DFT results

1. the aqueous cleavage of the Si-O bond of Si(OH)2-O in the ring Si(OH)2O(SiH2O) (a cluster model of strained SiO2) by water (helped by NH3), 3 further explicit waters, etchant at 1 mol/L, associative path: PBE0-D3(BJ)/SMD//B3LYP-D4 (remark: this method missed its lab check) Gibbs free energy of the reactant complex relative to the separated reactants at 25 °C -2.0 kJ/mol, ΔG_TS1 referenced to the separate reactants (Si–O bond making and H transfer, T = 25 °C) 22.6 kJ/mol, ΔGIM relative to the sum of the isolated reactants (adduct intermediate, T = 25 °C) -27.6 kJ/mol, G_rel(TS2) at 25 °C (Si–O bond rupture, isolated reactants = 0) -20.1 kJ/mol, G_rel of the product complex (25 °C, reference: infinitely separated reactants) -87.2 kJ/mol